We ran rev-vdW-DF2 on an adlayer of dmap on Cu(111) (1.41 nm² cell, dmap: 1-dimethylamino-2-propoxide) (remark: not checked against measurements) and found that its mean formation energy per adsorbate at 0.7 per nm², referenced to CH4(g), H2O(g), NH3(g) and H2(g) is 3.59 eV, its mean formation energy per adsorbate at 1.4 per nm², referenced to CH4(g), H2O(g), NH3(g) and H2(g) is 3.67 eV, its mean formation energy per adsorbate at 2.1 per nm², referenced to CH4(g), H2O(g), NH3(g) and H2(g) is 3.80 eV, its mean formation energy per adsorbate at 2.8 per nm², referenced to CH4(g), H2O(g), NH3(g) and H2(g) is 4.01 eV, its mean formation energy per adsorbate at 4.3 per nm², referenced to CH4(g), H2O(g), NH3(g) and H2(g) is 4.39 eV and its mean formation energy per adsorbate at 5.0 per nm², referenced to CH4(g), H2O(g), NH3(g) and H2(g) is 4.67 eV.
We ran rev-vdW-DF2 on cyclic C(CH2CH3)CH2CH2CH2CH2CH2 adsorbed on the Ru(0001) surface and found that its shortest C-Ru distance (adsorbate C, surface Ru) is 2.22 Å and its maximum C-C bond length within the adsorbate is 1.54 Å.
We ran r2SCAN meta-GGA on an ordered alloy with aluminum at a site fraction x = 1/8 on the gallium sublattice of gallium arsenide (F-43m) (charge-neutral Ga7AlAs8 cell with F-43m symmetry, under [111] uniaxial tensile stress, remaining stresses zero) and found that its d_min(Ga–As) at peak stress (neighbor pairs of the unstrained lattice) is 2.47 Å, its largest separation of initially neighbouring gallium and arsenic atoms at the highest stress reached is 2.83 Å, its d_min(Al–As) at peak stress (neighbor pairs of the unstrained lattice) is 2.48 Å and its largest separation of initially neighbouring aluminum and arsenic atoms at the highest stress reached is 2.76 Å.
We ran r2SCAN meta-GGA on phosphorus on the zirconium site (PZr) in baddeleyite (zirconia) and found that its Bader charge of the P atom in charge state +1 is 3.85 e and its Bader charge of the P atom in charge state -1 is 2.33 e.
When a C atom (in CH3; bonded to 3 H, and to Al of the surface) of reacted AlHMe2 (split into CH3Al (on O), H (on Al) and CH3 (on Al)) on bare alpha-Al2O3 (0001) (adsorbate coverage of 0.73 per nm²) is calculated with r2SCAN on r2SCAN+rVV10 geometries (remark: other products may be lower), the Q_Bader of C (ground state) is -0.69 e, the Bader charge on C in the core-hole state, including the charge of the hole is -1.35 e and the extra electrons in the adsorbate's Bader volumes with the core hole relative to the ground state (overestimate of charge transfer) is 0.16.
We ran RPBE + Boltzmann transport on MgAg2Cd (Fm-3m) (remark: the same calculation in r2SCAN missed its lab check) and found that its phonon-limited electron mean free path at 295 K, calculated as ρλ divided by the phonon-limited resistivity is 18.3 nm and its current-weighted electron mean free path at 295 K is 19.1 nm.
We ran HSE06 on r2SCAN geometries on an O atom (bonded to 2 In and 1 Ga at 1.91 to 2.12 Å) in amorphous mixed oxide of indium, gallium and zinc in the atomic proportions 4:1:1 (defect-free, melt-quenched sample 4) (remark: such values missed their lab check; a learned potential made the glass) and found that its ¹⁷O C_Q is 3.45 MHz.
We ran transition-state theory on r2SCAN+rVV10 on the reaction [C2F3O2]* + MoCl5 → Cl* + [C2F3O2]MoCl4 at a full inhibitor layer of CF3COOH (bound by CF3COOH + OH* → C2O2F3* + H2O; 3.4 per nm²), less one molecule per cell, on OH-terminated amorphous SiO2 (4.1 OH nm⁻²) (cell footprint 1.45 nm², gas pressure set to 10 Pa) (remark: not checked against measurements; one patch of a glass that a learned potential made; the slab has a lower form; with estimated vibrations) and found that its base-10 logarithm of the per-site net rate in s⁻¹ at 250 °C, assuming no competing reactions is -13.4, its base-10 logarithm of the per-site net rate in s⁻¹ at 400 °C, assuming no competing reactions is -10.6 and its base-10 logarithm of the per-site net rate in s⁻¹ at 550 °C, assuming no competing reactions is -8.8.
We ran r2SCAN+rVV10//rev-vdW-DF2 on the reaction SiCl2N(C(CH3)(NCH(CH3)2))(CH(CH3)2)* → iPr-amd* + SiCl2* on Ni/Si-terminated NiSi(111) (iPr-amd: N,N'-diisopropylacetamidinate) (remark: not checked against measurements) and found that its reaction energy E_rxn, non-interacting separate adsorbates is -0.70 eV.
When an O atom (bonded to 3 In and 1 Ga; 2.55 Å from the defect) at interstitial H (charge -1; as H on metal; nearest metals In at 1.8 Å, In at 2.2 Å, In at 2.5 Å, In at 3.0 Å and In at 3.2 Å) in amorphous ternary oxide containing indium and gallium in a mole ratio of 2 to 1 is calculated with r2SCAN meta-GGA (remark: not checked against measurements; a learned potential made the glass; usually not the lowest form at this charge; includes a lasting rearrangement of the glass; without the cell's charged background, about 0.2 eV higher per unit of positive charge; with the core hole its sign may differ), the initial-state ΔBE(O 1s) vs. the O mean in the defect-free film is 0.09 eV and the initial-state O 1s core-level shift (CLS) from the same atom's binding energy in the pristine structure is 0.03 eV.
When yttrium on the carbon site (YC) in zinc-blende silicon carbide (off-centre Y configuration with q = +3, phonon–electron scattering omitted) is calculated with PBEsol (partly with r2SCAN force constants) + T-matrix and Boltzmann transport (remark: the same calculation in r2SCAN missed its lab check on dopants that give free carriers; the defect's scattering is probably a little low; may not be converged in the phonon mesh; from a small supercell, whose images affect the defect strongly), the kL (300 K, defect conc. 1e17 cm⁻³) is 479 W/mK, the kL (300 K, defect conc. 1e18 cm⁻³) is 452 W/mK, the 300 K lattice thermal conductivity at a defect density of 1E19 cm-3 is 325 W/mK and the phononic thermal conductivity at room temperature with 1 × 10²⁰ defects per cubic centimeter is 136 W/mK.
We ran r2SCAN meta-GGA on an O atom (bonded to 1 In, 1 Ga and 2 Zn; 3.96 Å from the defect) at interstitial H (charge +1; as a hydroxyl; nearest metals Ga at 2.3 Å, Ga at 2.6 Å, In at 2.8 Å, In at 3.1 Å and In at 3.1 Å) in amorphous InGaZnO4 (cooled at 3 K/ps) (remark: not checked against measurements; a learned potential made the glass; without the cell's charged background, about 0.2 eV higher per unit of positive charge; with the core hole its sign may differ) and found that its initial-state ΔBE(O 1s) vs. the O mean in the defect-free film is 0.63 eV and its initial-state O 1s core-level shift (CLS) from the same atom's binding energy in the pristine structure is 0.01 eV.
When scandium on the silicon site (ScSi) in β-silicon nitride (P63/m) (q = -1, defect density 1×10²⁰ cm⁻³, without phonon-carrier scattering, orientational average) is calculated with r2SCAN + T-matrix and Boltzmann transport (remark: this method missed its lab check on dopants that give free carriers; the defect's scattering is probably a little low; this method makes the pure crystal's conductivity far too high), the increase in inverse thermal conductivity at room temperature is 7.5 m K/kW.
We ran rev-vdW-DF2 on CNH adsorbed on Si-terminated t-MoSi2(112) and found that its shortest C-Si distance (adsorbate C, surface Si) is 1.86 Å, its shortest C-Mo distance (adsorbate C, surface Mo) is 2.22 Å, its shortest N-Si distance (adsorbate N, surface Si) is 1.90 Å, its shortest N-Mo distance (adsorbate N, surface Mo) is 2.25 Å, its intramolecular C–N bond length of the adsorbed species is 1.43 Å and its intramolecular N–H bond length of the adsorbed species is 1.03 Å.
When cyclic CH2CH2CH2CHCHCH adsorbed on the Rh(211) surface is calculated with RPBE//rev-vdW-DF2 (remark: the same calculation in rev-vdW-DF2 missed its lab check), the E_form using CH4 gas and H2 gas as references is 5.45 eV.
When pentakis(dimethylamido)tantalum adsorbed on TiN(111) with a full monolayer of O at the next-layer N lattice sites and 1/3 ML H bonded to O (0.93 nm² supercell) is calculated with r2SCAN+rVV10, the difference in cell dipole moment, after minus before adsorption (positive if its positive end points outward) is 0.30 e Å, the work function change upon adsorption is -0.58 eV, the ZPVE contribution to the adsorption energy is 0.05 eV and the entropy of adsorption in the harmonic approximation at 250 °C and 1 bar is -215 J/(mol K).